First-principles data

the reaction MoOCl3* + AlH3* → AlH3Cl* + MoOCl2* on Mo(110) / harmonic transition-state theory on r2SCAN+rVV10//rev-vdW-DF2 (remark: the same calculation in rev-vdW-DF2 missed its lab check on barriers; a bond is so stretched that an adsorbate may be little more than its pieces; only an estimate, as no saddle converged; further bonds break past the saddle) / log10 of the backward rate constant in s⁻¹ (300 °C, per site at unit coverages) 5.7
gas-phase WO2Cl fragmenting into WO2 and atomic chlorine / CCSD(T)//ωB97X-D3(BJ) (remark: not checked against measurements; some of this molecule's thresholds have a large triples correction) / bond dissociation energy at 0 K 4.76 eV
Mo monomer on Cu(100) with a quarter of the first-layer atoms replaced by Ga / transition-state theory on PBEsol with r2SCAN+rVV10's prefactor (remark: not checked against measurements; the adatom is metastable, as it's lower once it enters or rearranges the surface; the added element's arrangement is assumed) / rate per path of hopping in the easiest direction (25 °C) 58 s⁻¹ / rate per path of hopping in the easiest direction (100 °C) 7900 s⁻¹ / rate per path of hopping in the easiest direction (250 °C) 2.2e+06 s⁻¹ / rate per path of hopping in the easiest direction (400 °C) 4.9e+07 s⁻¹
MgZn2-type ScRu2, r2SCAN structure / HSE06 / ballistic conductance per area (across the (0001) plane) 0.880 ×10¹⁵ S/m² / ballistic conductance per area (across the (10-10) plane) 0.515 ×10¹⁵ S/m² / ballistic conductance per area (across the (11-20) plane) 0.531 ×10¹⁵ S/m² / ballistic conductance per area (across the (10-11) plane) 0.646 ×10¹⁵ S/m²
a-SiO2 (4.1 OH/nm²), reaction [C4H7O2]* + Hf(NMe2)4 → NMe2* + [C4H7O2]Hf(NMe2)3 (Hf(NMe2)4 = tetrakis(dimethylamido)hafnium) at a full inhibitor layer of butanoic acid (bound by nPrCOOH + OH* → C4H7O2* + H2O; 3.4 per nm²), less one molecule per cell,, 1.45 nm² cell, gas at 10 Pa / transition-state theory on ωB97M-V//r2SCAN+rVV10 (remark: not checked against measurements; a higher saddle may lie on the way; an unconfirmed saddle; one patch of a glass that a learned potential made; the by-product is still bonded; the slab has a lower form; with estimated vibrations) / log10 of the net rate per site in s⁻¹, ignoring competing reactions (150 °C) -6.9 / log10 of the net rate per site in s⁻¹, ignoring competing reactions (250 °C) -6.6 / log10 of the net rate per site in s⁻¹, ignoring competing reactions (350 °C) -6.4
Ru(acac)2(CO)2 adsorbed on Ru(10-15), acac: acetylacetonate / detailed balance with unit sticking on r2SCAN+rVV10//rev-vdW-DF2 (remark: the same calculation in rev-vdW-DF2 missed its lab check on binding energies; some starts fell apart, so it may be short-lived) / log10 of the desorption rate constant in s⁻¹ (200 °C) -23.9 / log10 of the desorption rate constant in s⁻¹ (300 °C) -16.0 / log10 of the desorption rate constant in s⁻¹ (400 °C) -10.5
gaseous SeMeCl, name: chloro(methyl)selenium / ωB97M-V//ωB97X-D3(BJ) (remark: not checked against measurements) / vertical ionization energy 8.85 eV / adiabatic ionization energy 8.76 eV / adiabatic electron affinity 1.43 eV / anion vertical detachment energy 2.94 eV
H interstitial within a freestanding 1T-ZrS2 monolayer / rev-vdW-DF2 (remark: a shallow level, mostly set by the cell's size; depends on the cell's size; the same atoms are lower as another defect; one charge is never the lowest in HSE06 (negative U); such values missed their lab check) / transition level above valence band (+1/0) 0.92 eV / transition level below conduction band (+1/0) 0.22 eV / transition level relative to the vacuum level (+1/0) -5.68 eV
AbA CaC AbA BcB stacking configuration of 4-layer WS2, sites lettered from the bottom, anions in capitals / rev-vdW-DF2 (remark: not checked against measurements) / valence band maximum relative to the vacuum above -5.454 eV / conduction band minimum relative to the vacuum above -4.330 eV
F2 on an amorphous Al2O3 film surface with [OH] = 7.2 nm⁻², coverage 0.90 per nm², intact / r2SCAN+rVV10 (remark: not checked against measurements; one small patch, and a learned potential made the glass; the surface is metastable, as it has a lower form; at best metastable, as a reacted form is lower in r2SCAN+rVV10) / adsorption energy (negative if bound) -0.62 eV
single W adatom on suspended graphene with one C vacancy, biaxially stretched by 6%, where it lands / r2SCAN+rVV10 (remark: this method missed its lab check) / distance from the sheet's mid-plane 1.00 Å
wurtzite ZnO with uncompensated vacancies on 6.25% of the O sites, stress-free, Zn48O45 cell, single domain / HSE06 (remark: not checked against measurements) / piezoelectric constant e33 0.98 C/m² / piezoelectric constant e31 -0.44 C/m² / piezoelectric constant e15 -0.32 C/m² / piezoelectric constant e31,f of a clamped film -0.88 C/m²
AlFI(a) → AlF(a) + I(a) on RhAl(110)-Al/Rh / harmonic transition-state theory on optB88-vdW//rev-vdW-DF2 (remark: the same calculation in rev-vdW-DF2 missed its lab check on barriers; a pose with a barely broken bond is lower; DFT didn't follow the whole path) / log10 of the forward rate constant in s⁻¹ (200 °C) 11.9 / log10 of the forward rate constant in s⁻¹ (300 °C) 11.9 / log10 of the forward rate constant in s⁻¹ (400 °C) 12.0
gas-phase dissociative ionization e⁻ + PO(OMe)2 → PO(OMe) + OCH3⁺ (rearranged) + 2 e⁻ / PBE0-D3(BJ)//ωB97X-D3(BJ) (remark: not checked against measurements) / thermochemical threshold energy at 0 K 9.25 eV
CH3CH(CH3)OH adsorbate on Ni(111) / rev-vdW-DF2 / shortest bond from adsorbate O to surface Ni 2.10 Å / longest C-C bond length within the adsorbate 1.52 Å / C-O bond length within the adsorbate 1.47 Å
Ti(C6H6)/TiN(100) with mixed N/Ti termination / r2SCAN+rVV10//rev-vdW-DF2 (remark: the same calculation in rev-vdW-DF2 missed its lab check) / formation energy (against Ti(s), CH4(g) and H2(g)) 6.91 eV
a free-standing (111) film of 5 cation layers cut from non-polar orthorhombic (Pbcn) ZrO2, indexed on a 5.0 × 5.6 × 5.2 Å cell, bare / r2SCAN on r2SCAN+rVV10 geometries (remark: not checked against measurements) / energy of the crystal that it was cut from relative to the bulk monoclinic (P21/c) phase 125.9 meV per cation
gaseous SiFBr, name: bromofluorosilylene / ωB97X-D3(BJ) / zero-point energy 0.095 eV
θ-copper dialuminide, Co_Al / PBEsol (remark: not checked against measurements) / change in formation energy at a hydrostatic volume change of -1.5% -89 meV / change in formation energy at a hydrostatic volume change of +1.5% 86 meV / change in formation energy at +2% biaxial strain in the (001) plane -31 meV / change in formation energy at -1% strain under uniaxial stress along [100] -11 meV / change in formation energy at +1% strain under uniaxial stress along [100] -2 meV
sublimation Li8(OtBu)8(s) → Li8(OtBu)8(g), molecular crystal, space group I-4, 1 formula unit per primitive cell / PBE0-D4//rev-vdW-DF2 (remark: the same calculation in rev-vdW-DF2 missed its lab check on differences between like compounds; the crystal's structure is less sure, from a coarse mesh) / static sublimation energy (no vibrations) 137.4 kJ/mol / sublimation enthalpy at 298 K 134.6 kJ/mol / D4 dispersion part of the static sublimation energy 167.3 kJ/mol
a-HfO2 (6.7 OH/nm²), reaction HfCl4 → HfCl3* + Cl* at a full inhibitor layer of iodoethane (bound by EtI → C2H5* + I*; 1.7 per nm²), less one molecule per cell,, 1.19 nm² cell / rev-vdW-DF2//r2SCAN+rVV10 (remark: not checked against measurements; one patch of a glass that a learned potential made) / transition-state energy (relative to the separated reactants) -0.94 eV / activation barrier (from the adsorbed state) 1.12 eV / shift of the transition-state energy by the inhibitor (inhibited less uninhibited surface, each at its best site) 0.82 eV / reaction energy (from the separated reactants to the adsorbed products) -1.04 eV
reaction IrCp(CO)2* + O* → Ir(CO)2* + cyclo[CH(O)CHCHCHCH]* on Ir(111) / harmonic transition-state theory on r2SCAN+rVV10//rev-vdW-DF2 (remark: the same calculation in rev-vdW-DF2 missed its lab check on barriers; the saddle is only one stage's, and another may be higher; DFT didn't follow the whole path) / log10 of the forward rate constant in s⁻¹ (200 °C, per site at unit coverages) -3.8 / log10 of the forward rate constant in s⁻¹ (300 °C, per site at unit coverages) -0.7 / log10 of the forward rate constant in s⁻¹ (400 °C, per site at unit coverages) 1.4 / log10 of the backward rate constant in s⁻¹ (300 °C, per site at unit coverages) 1.4
the gas-phase abstraction Ru(chd)(CO)3 + CH3 → Ru(cyclo[CH2CHCHCHCHCH])(CO)3 + CH4, chd: 1,3-cyclohexadiene / ωB97X-D3(BJ) / C-H distance (reacting bond in the first reactant) 1.10 Å / C-H Mayer bond order (reacting bond in the first reactant) 0.94 / Hirshfeld charge on the Ru in the first reactant 0.28 e / Hirshfeld charge on the C at the reaction site in the first reactant -0.08 e
cubic yttrium sesquioxide, O_i, charge +1, spin 1/2, about C1 symmetry, nucleus: O with 4 Y at 2.26 to 2.35 Å, 2.85 Å from the atom with the most spin / PBEsol on HSE06 geometries / isotropic ¹⁷O hyperfine coupling a -3.84 MHz / axial ¹⁷O hyperfine coupling b (A∥ = a + 2b) -8.22 MHz / quadrupole coupling eQVzz/h of ¹⁷O 0.70 MHz / net spin on the atom (in its Voronoi cell) 0.053 electrons
cubic indium monophosphide (No. 216), γ-line for a rigid shift of 1/2[110] on the (001) plane, between atomic planes 1.48 Å apart / HSE06 on r2SCAN geometries (remark: not checked against measurements) / unstable stacking fault energy (relaxed only along the normal) 2054 mJ/m²
clean W(110), (cyclopentadienyl)tris(dimethylamido)hafnium adsorbed on a full inhibitor layer of (dimethylamino)trimethylsilane (bound by SiMe3(NMe2) → SiC5H14N* + ½ H2; 2.0 per nm²), 1.48 nm² cell / transition-state theory on r2SCAN+rVV10 (remark: not checked against measurements; with estimated vibrations) / log10 of the rate constant of molecular desorption in s⁻¹ (150 °C) 12.3
Mg-doped orthorhombic Pbcn HfO2 with 3.12% of cation sites doped and charge-compensating O vacancies on 1.56% of O sites, stress-free, one quasi-random Hf31MgO63 cell / r2SCAN+rVV10 (remark: not checked against measurements) / energy relative to the polar Pca21 phase 78.8 meV per formula unit
the gas-phase dissociative ionization e⁻ + Co(CO)(NO)(PH3) → Co(CO)(PH3)⁺ + NO + 2 e⁻ / B2GP-PLYP-D3(BJ)//ωB97X-D3(BJ) (remark: not checked against measurements) / thermochemical threshold energy at 0 K 7.62 eV
Ga2O3 in the amorphous phase, Ga atom (neighbours O at 1.92, 1.97, 1.97, 1.99 and 2.05 Å; H at 1.72 Å; nearest metal Ga at 2.69 Å; 1.72 Å from the defect) at interstitial H (charge -1; as H on metal; nearest metals Ga at 1.7 Å, Ga at 1.8 Å, Ga at 2.6 Å, Ga at 3.2 Å and Ga at 3.4 Å) / r2SCAN (remark: such values missed their lab check; a learned potential made the glass; usually not the lowest form at this charge) / quadrupole coupling C_Q of ⁷¹Ga 6.5 MHz / field-gradient asymmetry η 0.72
Ga-doped polar orthorhombic ZrO2 (Pca2₁) with Ga on 6.25% of cation sites and charge-compensating vacancies on 1.56% of O sites, (001) film at +2% biaxial strain, one quasi-random Zr30Ga2O63 cell / r2SCAN+rVV10 (remark: not checked against measurements) / lattice constant a 5.366 Å / lattice constant b 5.152 Å / lattice constant c 5.021 Å
monoclinic indium gallium zinc oxide (No. 10), Pt_Ga, with its cations ordered, net spin 1 μB at charge +2 and 0 μB at charge +1 / HISS / mass-weighted displacement ΔQ between the charge states (+2/+1) 2.96 amu^½ Å / largest displacement of an atom between the charge states (+2/+1) 0.13 Å
t-HfO2:Gd (P42/nmc) with 12.5% Gd on the cation sublattice and 3.12% charge-compensating V_O on the O sublattice, clamped to the polar phase's (001) plane at +2% biaxial strain, in its own lowest orientation, one quasi-random Hf28Gd4O62 cell / PBEsol (remark: not checked against measurements; the tetragonal cell is distorted, and is tetragonal only on average) / mean optical permittivity 4.91